r2SCAN+U shifted to the HSE06 gap run on trigonal BiCr(PO₄)₂ (No. 164) finished: zero-frequency electronic refractive index = 1.89, electronic dielectric constant = 3.58, index of refraction at 589 nm = 1.93, zero-frequency electronic birefringence Δn(0) = 0.047, birefringence value (Δn) at λ = 589 nm = 0.047, Abbe no. = 36
r2SCAN run on ZrAuGaAl (Pmmm) finished: interband contribution to ε2 at 0.5 eV = 26, interband contribution to ε2 at 0.75 eV = 25, interband contribution to ε2 at 1 eV = 23, interband contribution to ε2 at 1.25 eV = 21, interband contribution to ε2 at 1.5 eV = 19, interband contribution to ε2 at 2 eV = 20